compound	symmetry	case	functional	remark	result
H2 adsorbed on Si-terminated IrSi(011) (axes b < a < c) precovered with 12.7 F per nm²	-	1.57 nm² cell	rev-vdW-DF2	this method missed its lab check on clean surfaces; the surface itself rearranges; the layer rearranges into a lower form than its reference; an adsorbed state may be short-lived; the layer has a lower arrangement that the search missed; the search may have missed a lower arrangement of the layer; may include a further rebuilding of the surface; the layer is metastable	adsorption energy, with more negative values meaning stronger binding -0.05 eV; coverage-induced change in adsorption energy from the clean surface (positive if weaker) 0.01 eV
adsorbate-free m-WO3(001)	-	etch step HF(g) → F (on 1 W) + H (on 1 O) (HF splitting its H-F bond, starting over W and O), 1.08 nm² cell	RPBE//r2SCAN+rVV10	not checked against measurements; the product is barely a minimum	energy barrier for the back reaction -0.03 eV
Ge	Fd-3m	Cu on Ge's site at the 90° Shockley partial, Burgers vector 1/6⟨112⟩, line along ⟨110⟩, glide plane (111), core structure: glide set, with the single-period reconstruction, one defect per 16.1 Å of line	DFT-r2SCAN	-	shortest bond length of Cu at the dislocation core in the -1 charge state 2.33 Å; net atomic charge of Cu at the dislocation core from Löwdin population analysis, charge state -1 0.78 e; lowest-energy site to core center distance (q = -1) 1.5 Å; ΔV/V (Voronoi) of its most favorable site in the clean core (q = -1) -0.6 %
Hf(HF)NF* formation from Hf(NH)F2* on Hf/N-terminated HfN(100)	-	-	optB88-vdW//rev-vdW-DF2	the same calculation in rev-vdW-DF2 missed its lab check; probably too high; no saddle, and the path may rise further	proposed-path barrier height above the adsorbed initial state 2.69 eV
fluorinated monoclinic HfO2(001) with 7.6 × 10¹⁴ bridging F atoms/cm²	-	N atom (bonded to N) of intact adsorbed N2O, coverage 0.95 per nm²	r2SCAN ΔSCF on r2SCAN+rVV10 geometries	not checked against measurements; one of several forms of this termination; the surface is metastable, as it has a lower form; less sure, as electrons probably drifted into a level that the hole pulls down	N 1s core-level shift with respect to N bound to another N in gaseous N2O -0.41 eV; screening contribution to the N 1s binding energy shift vs. N bonded to N in gaseous N2O -1.76 eV
pristine molybdenum (110) substrate	-	C atom (in C4H12N2Ti; bonded to 3 H and N; C-N 1.46 Å; one of 3 alike) of the adsorbed product of the step Ti(NMe2)3* → Ti(NMe2)2* + NMe2* (earlier: Ti(NMe2)4 dissociates at its bond to NMe2), coverage 0.89 per nm²	r2SCAN ΔSCF on r2SCAN+rVV10 geometries	not checked against measurements; the product may have lower forms	core-level C 1s binding-energy shift (relative to C bonded to 3 H and N in gaseous Ti(NMe2)4, a mean over 8 such atoms, after adding the adsorbate-free surface's work function) -0.64 eV; initial-state part of the C 1s shift (relative to C bonded to 3 H and N in gaseous Ti(NMe2)4, a mean over 8 such atoms, after adding the adsorbate-free surface's work function) 1.79 eV; final-state (screening) part of the C 1s shift (relative to C bonded to 3 H and N in gaseous Ti(NMe2)4, a mean over 8 such atoms, after adding the adsorbate-free surface's work function) -2.43 eV
the gas-phase protolysis AlH(CH3)2 + (CH3)3CNH2 → Al((CH3)3CNH)(CH3)2 + H2	-	-	CCSD(T)//ωB97X-D3(BJ)	-	H(products) − H(reactants) at 298 K -87.8 kJ mol⁻¹
a-In-Zn-O (cation ratio In:Zn = 5:1)	-	O atom (bonded to 4 In; 2.96 Å from the defect) at an O vacancy (charge 0; the missing O was bonded to 3 In; nearest metals In at 1.7 Å, In at 1.8 Å, In at 2.1 Å, In at 3.5 Å and In at 3.8 Å)	LAK on r2SCAN geometries	such values missed their lab check; a learned potential made the glass; it may ionize in a larger cell	NQCC C_Q for ¹⁷O 2.31 MHz
near-interfacial O_i defect in an a-Al2O3/a-In3GaZn2O8 stack	-	2.8 Å into the amorphous In3GaZn2O8 from interface 1, bonded to 1 In + 1 O + 1 Zn at charge +2, bonded to 1 Al + 2 In + 1 Zn at charge -2, Fermi level at the VBM of amorphous In3GaZn2O8, against O2 molecules	HISS	one site in one model; not converged with the cell's size; not checked against measurements	formation energy for a defect charge of +2 -1.59 eV; formation energy for a defect charge of 0 0.54 eV
O-vacancy defect near the interface between Al2O3 and Al0.25Ga0.75N(0001)	-	2.9 Å into the amorphous Al2O3 from interface 2, the N face, (000-1), of Al0.25Ga0.75N against Al2O3, total charge +1, reaction: H in the O vacancy → the vacancy + H on a nearby anion	HISS	one path at one site in one model; not checked against measurements	forward barrier height 2.64 eV; barrier height for the reverse reaction 0.60 eV; reaction energy, ΔE 2.04 eV
dangling bond of O3≡Si• type near the SiO2/Si0.75Ge0.25(001) interface (Si0.75Ge0.25 strained to Si)	-	3.6 Å into the amorphous SiO2 from interface 2, total charge 0, reaction: Si-H + NH3 → Si-NH2 + H2	DFT-HSE06	one path at one site in one model; an end point may not be fully relaxed; the reactants have a lower arrangement; not checked against measurements	forward barrier height 1.40 eV
the reaction Ir(C2H4)2(acac)* → Ir(C2H4)(acac)* + C2H4* on Ir(111) precovered with 5.6 NH per nm²	-	1.61 nm² cell, acac: acetylacetonate	r2SCAN+rVV10//rev-vdW-DF2	the same calculation in rev-vdW-DF2 missed its lab check on clean surfaces' barriers; the layer has a lower arrangement that the search missed; the layer rearranges into a higher form than its reference, and a lower one may exist; the search may have missed a lower arrangement of the layer	forward activation barrier from the adsorbed reactant 1.17 eV